Crystal, Functional, Remark, Activation barrier from the separately adsorbed reactants [eV]
surface step CH3C(CH2)(O)C(CH2)CH2* + O* → CH3C(CH2)(O)C(CH)CH2* + OH* on the (10-11) face of ruthenium, rev-vdW-DF2, this method missed its lab check, 1.57
surface step CCHCHCHCCC* + O* → CCCHCHCCC* + OH* on the (110) face of molybdenum, optB88-vdW//rev-vdW-DF2, "the same calculation in rev-vdW-DF2 missed its lab check; the barrier may be far too high, as the path may not begin at the reactant's lowest pose", 1.93